First-principles data

Ge2Sb2S2Te3 [Cm]; PET-MAD-S 1.6 (machine-learned potential); energy of formation -0.07 eV/atom
Ti2NbVO8 [C222]; DFT (PBEsol) (remark: doubtful: it includes the strain energy of another functional's geometry); energy of formation -2.84 eV/atom
trigonal Cd2SSe [P3m1]; PBEsol+D3(BJ) (remark: doubtful: it includes the strain energy of another functional's geometry); energy of formation -0.53 eV/atom
monoclinic ZrHfBr8 [P2]; PET-MAD-S 1.6+D3(BJ) (machine-learned potential); energy of formation -1.81 eV/atom
orthorhombic Pd3CoSi8 [Pmmm]; DFT-LDA (remark: doubtful: it includes the strain energy of another functional's geometry); energy of formation -0.37 eV/atom
rhombohedral Zn17LuDy [R3m]; DFT (PBEsol); energy of formation -0.23 eV/atom
beta-Sn3N4 [P63/m]; DFT-LDA; energy of formation -0.01 eV/atom
orthorhombic Mo2TiHfSi4 [Pmm2]; rVV10 (remark: doubtful: it includes the strain energy of another functional's geometry); energy of formation -0.23 eV/atom